DFT results

| Formula | Symmetry | Case | Method | Remark | Surface energy γ [J/m²] |
|---|---|---|---|---|---|
| Ta$_{2}$MoPd(110) surface | No. 123 | 11.4 Å thin film | LDA | doubtful: it includes the strain energy of another functional's geometry | 2.51 |
| Hf$_{3}$Si$_{2}$(100) surface | No. 127 | 17.4 Å thin film | BEEF-vdW | doubtful: it includes the strain energy of another functional's geometry | 2.49 |
| lanthanum diselenide(001) surface | No. 14 | 4.2 Å thin film | LDA | doubtful: it includes the strain energy of another functional's geometry | 0.65 |
| Be$_{3}$ZnCd$_{2}$Se$_{3}$Te$_{3}$(10$\bar{1}$0) surface | No. 157 | 12.2 Å thin film | PBEsol+D3(BJ) | doubtful: it includes the strain energy of another functional's geometry | 0.69 |